DFT results

formula  case  theory  remark  harmonic normal-mode frequency [cm-1]
amorphous SiO2 surface with 4.1 OH groups per nm²  band of the bend of OH bonded to Mo and Si (one mode per cell) at the reacting site before the step O-H* + O-MoOCl3* → (O)2MoOCl2* + HCl (earlier: MoOCl4 binds at O-H and loses Cl as HCl), slab model with a cell area of 1.5 nm²  r2SCAN+rVV10  such values missed their lab check in r2SCAN+rVV10; one small patch, and a learned potential made the glass  1223